ScCr₃Se₄S₂ [P1̄, no. 2] | HSE06 hybrid DFT | volume 21 Å³ per atom
Rb₂PdH₆ [Fm3̄m, no. 225] | r2SCAN meta-GGA | volume 17 Å³ per atom